Simulation summary

Compound & Space group & Case & Functional & Remark & Result \\
\hline
CaMn$_{2}$Bi$_{2}$ & P$\bar{3}$m1 & neutral Bi vacancy defect, 30 atoms per supercell & DFT-HSE06 & - & computed width of the largest electronic gap close to E$_{F}$ 0.230 eV; computed ε(lowest unoccupied) − ε(highest occupied) 0.000 eV; total spin magnetic moment of the cell 1 Bohr magnetons; highest spin moment of any atom 4.524 Bohr magnetons \\
Ca$_{2}$PtPdSn$_{4}$ & Amm2 & neutral Pd vacancy defect, 32-atom cell, μ$_{i}$ = μ$_{i}$(pure element) & DFT-HSE06 & doubtful: it includes the strain energy of another functional's geometry & formation energy 2.3 eV \\
open-framework Si (Si24) & Cmcm & Co substituting for Si (site 1 of 3), 1 in 60 & DFT (LDA) & doubtful: it includes the strain energy of another functional's geometry & substitution energy E$_{sub}$ 2.1 eV \\
MnBiS2 & C2/m & - & DFT-HSE06 & - & electronic DOS in a window of about ±0.4 eV centered on the Fermi energy 0.384 states/eV per atom; degree of spin polarisation around E$_{F}$ 67.37 %; highest spin moment of any atom 4.167 Bohr magnetons \\